Computed values

Task: estimate the HISS + transition-state theory with r2SCAN prefactors result for an O vacancy in amorphous In-Ga-Zn oxide (In:Ga:Zn = 4:1:1) (mean over samples) (remark: a learned potential made the glass; not checked against measurements).
Answer: log10 D (cm²/s) at 100 °C, q = +2 -22.5, log10 D (cm²/s) at 200 °C, q = +2 -17.9, log10 D (cm²/s) at 300 °C, q = +2 -15.0 and log10 D (cm²/s) at 400 °C, q = +2 -12.9

Q: What does r2SCAN + transition-state theory give for a-In-Ga-Zn-O (In:Ga:Zn = 5:1:3) containing an H_i defect (sample #4, 168 atoms) (remark: a learned potential made the glass; the activation energy is too high, to judge by measurements)?
A: The log10 D (cm²/s) at 100 °C, q = +1 is -19.6, the log10 D (cm²/s) at 200 °C, q = +1 is -15.9, the log10 D (cm²/s) at 300 °C, q = +1 is -13.5 and the log10 D (cm²/s) at 400 °C, q = +1 is -11.9.

Task: estimate the DD-PBE0 + transition-state theory with r2SCAN prefactors result for H_i in a-Ga-Zn-O (Ga:Zn = 1:1) (sample #1, 162 atoms) (remark: a learned potential made the glass; the activation energy is too high, to judge by measurements).
Answer: log10 of the defect diffusion coefficient in cm²/s at 100 °C, with the Fermi level at the CBM and trapping at charge -1 -31.5, log10 of the defect diffusion coefficient in cm²/s at 200 °C, with the Fermi level at the CBM and trapping at charge -1 -24.9, log10 of the defect diffusion coefficient in cm²/s at 300 °C, with the Fermi level at the CBM and trapping at charge -1 -20.6 and log10 of the defect diffusion coefficient in cm²/s at 400 °C, with the Fermi level at the CBM and trapping at charge -1 -17.5

Task: estimate the HSE06 (relaxed in HSE06) + transition-state theory with r2SCAN prefactors result for H_i in a-In-Ga-O (In:Ga = 1:2) (sample #4, 180 atoms) (remark: a learned potential made the glass; the activation energy is too high, to judge by measurements).
Answer: log10 D (cm²/s) at 100 °C, q = +1 -21.9, log10 D (cm²/s) at 200 °C, q = +1 -17.7, log10 D (cm²/s) at 300 °C, q = +1 -14.9 and log10 D (cm²/s) at 400 °C, q = +1 -13.0

Task: estimate the r2SCAN + transition-state theory result for H interstitial in low-density amorphous InGaZnO4 (5.24 g/cm³) (sample #1, 168 atoms) (remark: a learned potential made the glass; the activation energy is too high, to judge by measurements).
Answer: log10 D (cm²/s) at 100 °C, q = +1 -19.3, log10 D (cm²/s) at 200 °C, q = +1 -15.5, log10 D (cm²/s) at 300 °C, q = +1 -13.0 and log10 D (cm²/s) at 400 °C, q = +1 -11.3

Q: What does r2SCAN + transition-state theory give for oxygen vacancy in amorphous indium–zinc oxide (In:Zn atomic ratio 1:1) (sample #4, 162 atoms) (remark: a learned potential made the glass; not checked against measurements)?
A: The log10 of the defect diffusion coefficient in cm²/s at 400 °C, with the Fermi level at the CBM and trapping at charge 0 is -11.2.

Task: estimate the r2SCAN + transition-state theory result for oxygen vacancy in amorphous indium–gallium oxide (In:Ga atomic ratio 1:5) (sample #6, 180 atoms) (remark: a learned potential made the glass; not checked against measurements; corrected for the glass's own relaxation).
Answer: log10 of the defect diffusion coefficient in cm²/s at 100 °C, with the Fermi level at the CBM and trapping at charge 0 -27.4, log10 of the defect diffusion coefficient in cm²/s at 200 °C, with the Fermi level at the CBM and trapping at charge 0 -21.8, log10 of the defect diffusion coefficient in cm²/s at 300 °C, with the Fermi level at the CBM and trapping at charge 0 -18.2 and log10 of the defect diffusion coefficient in cm²/s at 400 °C, with the Fermi level at the CBM and trapping at charge 0 -15.7

Task: estimate the DD-PBE0 + transition-state theory with r2SCAN prefactors result for interstitial H in amorphous In-Ga-Zn oxide (In:Ga:Zn = 2:2:1) (168-atom sample no. 1) (remark: a learned potential made the glass; the activation energy is too high, to judge by measurements).
Answer: log10 D (cm²/s) at 100 °C, q = +1 -18.2, log10 D (cm²/s) at 200 °C, q = +1 -14.5, log10 D (cm²/s) at 300 °C, q = +1 -12.1 and log10 D (cm²/s) at 400 °C, q = +1 -10.5

Q: What does DD-PBE0 + transition-state theory with r2SCAN prefactors give for V_O defect in amorphous In-Ga-Zn oxide, In/Ga/Zn = 5/1/6 (sample #2, 162 atoms) (remark: a learned potential made the glass; not checked against measurements; corrected for the glass's own relaxation)?
A: The log10 of the defect diffusion coefficient in cm²/s at 300 °C, with the Fermi level at the CBM and trapping at charge 0 is -13.7 and the log10 of the defect diffusion coefficient in cm²/s at 400 °C, with the Fermi level at the CBM and trapping at charge 0 is -11.7.

Task: estimate the DD-PBE0 + transition-state theory with r2SCAN prefactors result for a-In-Ga-Zn-O (In:Ga:Zn = 1:2:1) containing an H_i defect (sample #8, 171 atoms) (remark: a learned potential made the glass; the activation energy is too high, to judge by measurements).
Answer: log10 D (cm²/s) at 100 °C, q = +1 -23.6, log10 D (cm²/s) at 200 °C, q = +1 -18.8, log10 D (cm²/s) at 300 °C, q = +1 -15.6 and log10 D (cm²/s) at 400 °C, q = +1 -13.4

Task: estimate the HISS + transition-state theory with r2SCAN prefactors result for oxygen vacancy in amorphous gallium–zinc oxide (Ga:Zn atomic ratio 5:1) (sample #4, 174 atoms) (remark: a learned potential made the glass; not checked against measurements).
Answer: log10 D (cm²/s) at 100 °C, q = +2 -20.2, log10 D (cm²/s) at 200 °C, q = +2 -16.1, log10 D (cm²/s) at 300 °C, q = +2 -13.5 and log10 D (cm²/s) at 400 °C, q = +2 -11.7

Task: estimate the HSE06 (relaxed in HSE06) + transition-state theory with r2SCAN prefactors result for an O vacancy in amorphous In2O3 (180-atom sample no. 6) (remark: a learned potential made the glass; not checked against measurements; the highest saddle's energy is only estimated; corrected for the glass's own relaxation).
Answer: log10 D (cm²/s) at 100 °C, q = +2 -15.7, log10 D (cm²/s) at 200 °C, q = +2 -12.6, log10 D (cm²/s) at 300 °C, q = +2 -10.7 and log10 D (cm²/s) at 400 °C, q = +2 -9.3

Q: What does DD-PBE0 + transition-state theory with r2SCAN prefactors give for a-In-Ga-Zn-O (In:Ga:Zn = 2:1:1) containing an H_i defect (sample #2, 171 atoms) (remark: a learned potential made the glass; the activation energy is too high, to judge by measurements)?
A: The log10 D (cm²/s) at 100 °C, q = +1 is -17.5, the log10 D (cm²/s) at 200 °C, q = +1 is -14.2, the log10 D (cm²/s) at 300 °C, q = +1 is -12.0 and the log10 D (cm²/s) at 400 °C, q = +1 is -10.5.

Q: What does DD-PBE0 + transition-state theory with r2SCAN prefactors give for interstitial H in amorphous In-Ga-Zn oxide (In:Ga:Zn = 1:4:1) (174-atom sample no. 8) (remark: a learned potential made the glass; the activation energy is too high, to judge by measurements)?
A: The log10 of the defect diffusion coefficient in cm²/s at 100 °C, with the Fermi level at the CBM and trapping at charge -1 is -25.5, the log10 of the defect diffusion coefficient in cm²/s at 200 °C, with the Fermi level at the CBM and trapping at charge -1 is -20.1, the log10 of the defect diffusion coefficient in cm²/s at 300 °C, with the Fermi level at the CBM and trapping at charge -1 is -16.6 and the log10 of the defect diffusion coefficient in cm²/s at 400 °C, with the Fermi level at the CBM and trapping at charge -1 is -14.2.

Q: What does HSE06 + transition-state theory with r2SCAN prefactors give for interstitial H in amorphous In-Ga-Zn oxide (In:Ga:Zn = 1:3:2) (168-atom sample no. 4) (remark: a learned potential made the glass; the activation energy is too high, to judge by measurements)?
A: The log10 D (cm²/s) at 100 °C, q = +1 is -18.3, the log10 D (cm²/s) at 200 °C, q = +1 is -14.7, the log10 D (cm²/s) at 300 °C, q = +1 is -12.4 and the log10 D (cm²/s) at 400 °C, q = +1 is -10.8.

Task: estimate the HSE06 + transition-state theory with r2SCAN prefactors result for H_i in a-In-Ga-O (In:Ga = 1:1) (mean over samples) (remark: a learned potential made the glass; the activation energy is too high, to judge by measurements).
Answer: log10 D (cm²/s) at 100 °C, q = +1 -20.2, log10 D (cm²/s) at 200 °C, q = +1 -16.1, log10 D (cm²/s) at 300 °C, q = +1 -13.5 and log10 D (cm²/s) at 400 °C, q = +1 -11.6